DFT results

At the HSE06 hybrid DFT level, Y₄MgZnS₈ (#216) (remark: doubtful: it includes the strain energy of another functional's geometry) shows a formation energy referenced to the Fd3̄m phases of Y₂ZnS₄ and Y₂MgS₄ of 0.217 meV per atom.